Calculated properties

Mo (Im-3m), Si-F pair (Si on Mo's site and F off-centre on a vacant Mo site), 108-site supercell, 2.65 Å apart, on lattice sites 2.73 Å apart, sharing no host neighbours, F beside 4 Mo by r²SCAN => shortest F-Mo interatomic distance 2.18 Å, F off-site displacement 1.06 Å